Calculated properties

otherwise H-covered Si(001)-2×1, band of the antisymmetric B-H stretch of BH2 bonded to Ge and Si (one mode per cell) at the reacting site after the step BH3(g) → BH2* + H* (at the two atoms of one dimer (bare Si and bare Ge)), 2.4 nm² cell
functional: PBEsol
remark: not checked against measurements; the product may have lower forms; rough, from few k-points
integrated IR absorption intensity per cell, summed over both in-plane polarisations: 52 km/mol

a-SiO$_2$ terminated by OH at an areal density of 4.1 nm⁻², band of the antisymmetric deformation of CH3 bonded to Si (4 modes per cell) at the reacting site after the step O-H* + SiMe3(NMe2) → O-SiMe2(NMe2)* + CH4, cell covering 1.5 square nanometres
functional: PBEsol
remark: not checked against measurements; one small patch, and a learned potential made the glass; the product may have lower forms
infrared intensity I$_⊥$ (per cell, field perpendicular to the surface plane): 10 km/mol

zinc-blende ZnS(110), with one H2S for each top Zn, a third of them split into SH and H, band of the S-H stretch of SH2 bonded to Zn (the 2nd highest in wavenumber of 6 such; 3 modes per cell), 1.2 nm² cell
functional: rev-vdW-DF2
remark: not checked against measurements
infrared intensity I$_⊥$ (per cell, field perpendicular to the surface plane): 18 km/mol

hydroxylated (111) facet of bixbyite-structured In$_2$O$_3$ with 3.4 bridged OH groups/nm², band of the symmetric Mo-O stretch of O bonded to In and Mo (mixed with the skeletal bend at In bonded to six O; one mode per cell) at the reacting site after the step O-H* + MoO2Cl2 → O-MoO2Cl* + HCl, cell covering 1.8 square nanometres
functional: PBEsol
remark: not checked against measurements; noisy force constants; the product may have lower forms; rough, from few k-points
integrated IR absorption intensity per cell, summed over both in-plane polarisations: 14 km/mol

hydroxylated α-Al$_2$O$_3$(0001) surface with 15.3 bridging OH groups per nm², band of the antisymmetric Mo-O stretch of O bonded to two Al and Mo (mixed with the bend of OH bonded to two Al; skeletal bend at Al bonded to six O; one mode per cell) at the reacting site after the step O-H* + O-MoF5* → (O)2MoF4* + HF (earlier: MoF6 binds at O-H and loses F as HF), cell covering 1.4 square nanometres
functional: rev-vdW-DF2
remark: not checked against measurements; the product may have lower forms; less sure, as it couples to atoms that were held
infrared intensity I$_⊥$ (per cell, field perpendicular to the surface plane): 22 km/mol

hydroxylated m-HfO$_2$(001) (7.6 μ-OH per nm²), band of the antisymmetric Hf-O stretch of O bonded to three Hf (mixed with the bend of OH bonded to three Hf; skeletal bend at Hf bonded to six O; the highest in wavenumber of 3 such; one mode per cell) at the reacting site after the step O-H* + HfCl4 → O-HfCl3* + HCl, cell covering 1.1 square nanometres
functional: PBEsol
remark: not checked against measurements; the product may have lower forms; rough, from few k-points
integrated IR absorption intensity per cell, summed over both in-plane polarisations: 28 km/mol

hydroxylated MgO(111), with 13.1 bridging OH per nm², band of the O-H stretch of weakly hydrogen-bonded OH bonded to three Mg (one mode per cell) at the reacting site after the step O-H* + MoO2Cl2 → O-MoO2Cl* + HCl, cell covering 0.9 square nanometres
functional: PBEsol
remark: not checked against measurements; the product may have lower forms; rough, from few k-points
integrated IR absorption intensity per cell, summed over both in-plane polarisations: 48 km/mol

(0001) face of beta-Si$_3$N$_4$ carrying 6.0 NH$_2$ sites and 6.0 NH sites per nm², band of the N-H stretch of weakly hydrogen-bonded NH bonded to Hf and Si (one mode per cell) at the reacting site after the step N-H* + Hf(NEtMe)4 → N-Hf(NEtMe)3* + HNEtMe, cell covering 1.5 square nanometres
functional: PBEsol
remark: not checked against measurements; the product may have lower forms
infrared intensity I$_⊥$ (per cell, field perpendicular to the surface plane): 6.4 km/mol

otherwise H-covered 3C-SiC(001)-2×1, band of the bend of SiH bonded to two C and Si (the higher in wavenumber of 2 such; one mode per cell) at the reacting site after the step C2H2(g) → C2H2* (at the two atoms of one dimer (bare Si and bare Si)), cell covering 1.5 square nanometres
functional: rev-vdW-DF2
remark: not checked against measurements; the product may have lower forms; less sure, as it couples to atoms that were held
infrared intensity I$_⊥$ (per cell, field perpendicular to the surface plane): 0.0 km/mol

clean Si0.75Ge0.25(001)-2×1, band of the antisymmetric Si-Cl stretch of Cl bonded to Si (one mode per cell) at the reacting site after the step SiH2Cl2(g) → SiHCl2* + H* (at the two atoms of one dimer (bare Si and bare Si)), 2.4 nm² cell
functional: PBEsol
remark: not checked against measurements; the product may have lower forms
infrared intensity I$_⊥$ (per cell, field perpendicular to the surface plane): 0.4 km/mol

diamond(111), with one H on each top C atom, band of the C-H stretch of CH bonded to three C (5 modes per cell) at the reacting site before the step C-H* + MoO2Cl2 → C-MoO2Cl* + HCl, 0.9 nm² cell
functional: PBEsol
remark: not checked against measurements; rough, from few k-points
integrated IR absorption intensity per cell, summed over both in-plane polarisations: 0.0 km/mol

hydroxylated h-La$_2$O$_3$(0001) (10.0 OH nm⁻²), band of the bend of OH bonded to three La (mixed with the bend of OH bonded to two La; the 4th highest in wavenumber of 6 such; 5 modes per cell), cell covering 1.2 square nanometres
functional: r²SCAN+rVV10
remark: not checked against measurements; one of several forms of this termination
infrared intensity I$_⊥$ (per cell, field perpendicular to the surface plane): 54 km/mol

hydroxylated tetragonal SrTiO3(001), SrO-ended, with 3.3 OH that bridge two Sr and 3.3 lattice OH per nm², band of the O-H stretch of hydrogen-bonded OH bonded to two Sr and Ti (4 modes per cell), cell covering 1.2 square nanometres
functional: r²SCAN+rVV10
remark: not checked against measurements; the real surface's full reconstruction is left out
infrared intensity I$_⊥$ (per cell, field perpendicular to the surface plane): 1000 km/mol

(2×1)-reconstructed Si$_{0.5}$Ge$_{0.5}$(100) surface with each dimer atom capped by a single H, band of the Ge-H stretch of GeH bonded to three Si (one mode per cell) at the reacting site after the step Si-H* + MoO2Cl2 → Si-MoO2Cl* + HCl, cell covering 1.2 square nanometres
functional: rev-vdW-DF2
remark: not checked against measurements; one random arrangement of the alloy; the product may have lower forms
infrared intensity I$_⊥$ (per cell, field perpendicular to the surface plane): 9.1 km/mol